DFT results

P63/mmc Re(10-11) on R-3m RbLaO2(10-14), fit 2 by r²SCAN+rVV10 -> shortest distance across 1.92 Å, interface dipole 4.03 eV
InSb (111)A covered by Ti₅Al₂C₃ (0001) by r²SCAN+rVV10 -> shortest distance across 2.83 Å, interface dipole 0.425 eV
Sr₄As₂O (001) covered by Mo (100), coincidence cell 2 by r²SCAN+rVV10 -> shortest distance across 2.71 Å, interface dipole 1.74 eV
ilmenite-type CaSnO₃ (011̄2) covered by WTe₂ (001) by r²SCAN+rVV10 -> shortest distance across 3.09 Å, interface dipole 0.0219 eV
Cu₃AsS₄ (010) covered by β-W (111) by r²SCAN+rVV10 -> shortest distance across 2.36 Å, interface dipole -0.761 eV
Bi₂Ti₄O₁₁ (100) covered by Hf₅Te₄ (110) by r²SCAN+rVV10 -> shortest distance across 1.93 Å, interface dipole -0.356 eV
Fm-3m Ca(110) on P63/mmc BaNiO3(10-10) by r²SCAN+rVV10 -> shortest distance across 2.06 Å, interface dipole 0.214 eV
CdAs₂O₆ (101̄0) covered by NiSi (001) by r²SCAN+rVV10 -> shortest distance across 1.59 Å, interface dipole -1.57 eV
La₂O₂Te (103) covered by Re (101̄0) by r²SCAN+rVV10 -> shortest distance across 2.01 Å, interface dipole 1.88 eV
Si (111) covered by PtSi (011) by r²SCAN+rVV10 -> shortest distance across 2.31 Å, interface dipole -0.0464 eV
cubic C (111) covered by GaP (111)B by r²SCAN+rVV10 -> shortest distance across 1.86 Å
trigonal Si₃N₄ (101̄0) covered by Cu (110) by r²SCAN+rVV10 -> shortest distance across 1.93 Å, interface dipole 0.00447 eV
ZnCl₂ (110) covered by Sc₂C (0001), coincidence cell 3 by r²SCAN+rVV10 -> shortest distance across 2.53 Å, interface dipole 0.260 eV
Cu₃VS₄ (100) covered by CsAuCl₃ (001) by r²SCAN+rVV10 -> shortest distance across 2.19 Å
CaH₂ (001) covered by Ag (100), coincidence cell 3 by r²SCAN+rVV10 -> shortest distance across 1.89 Å, interface dipole 1.67 eV
CaF₂ (110) covered by VB (010), coincidence cell 2 by r²SCAN+rVV10 -> shortest distance across 2.00 Å, interface dipole 2.36 eV